compound	space group	functional	result	experiment
monoclinic Ag2 Ca1 Ga3	#12	r2SCAN	R at λ = 450 nm 66 %; R at λ = 550 nm 63 %; R at λ = 633 nm 66 %; R at λ = 650 nm 67 %	-
rhombohedral B2 Cr1	#166	r2SCAN	E_f -0.34 eV/atom	B2 Cr1 (hexagonal, P6/mmm): formation enthalpy -30 kcal/mol
tetragonal Ir2 Sn2 Sr1	#139	r2SCAN	mean ε2 over 800–2500 nm (interband only, no Drude term) 19	-
CaAu2F8	P4/mcc	r2SCAN	conduction-band effective mass 2.30 m_0	-
tetragonal Pt6 Rh1 W1	#139	r2SCAN	calculated bandgap 0.00 eV	-
TlAg2RuBr8	P2/m	r2SCAN+rVV10	d ln M/d ln V 1.48; bulk modulus (K) 20.2 GPa	-
tetragonal F6 Li1 Mn1 V1	#102	r2SCAN+U	TN 11 K; molecular-field ordering temperature 17 K; Weiss temperature -9.4 K; bandwidth of the spin-wave dispersion 4.6 meV; highest magnon speed 0.50 km s⁻¹; smallest spin wave velocity 0.41 km s⁻¹	-
CoAsTe	Pbca	r2SCAN	volume 18.2 Å³/atom	-